Simulation summary

Formula, Symmetry, System, Theory, Result
WMoSSe3, P3m1, +1% biaxial strain in the (0001) plane, PBE+D3(BJ), lattice constant a 3.278 Å; lattice constant c 12.55 Å; density 7.802 g/cm³; mean distance to the nearest neighbour 2.496 Å; shortest distance from Se to its first shell of neighbours 2.526 Å; longest distance from Se to its first shell of neighbours 2.543 Å
Ca-Ag compound CaAg3, I4/mmm, -, r2SCAN meta-GGA, lattice constant a 4.450 Å; lattice constant c 8.235 Å; density 7.406 g/cm³; mean distance to the nearest neighbour 3.031 Å
nickel gallium vanadium oxide Ni3Ga2VO8, R-3m, -, PBE+U, lattice constant a 5.893 Å; lattice constant c 14.66 Å
lanthanum yttrium aluminum oxide LaYAl2O6, R32, under biaxial strain of +2.4% in the (0001) plane, GGA-PBEsol, lattice constant a 5.437 Å; lattice constant c 12.71 Å; density 5.786 g/cm³; mean distance to the nearest neighbour 2.011 Å; shortest distance from Al to its first shell of neighbours 1.914 Å; longest distance from Al to its first shell of neighbours 1.941 Å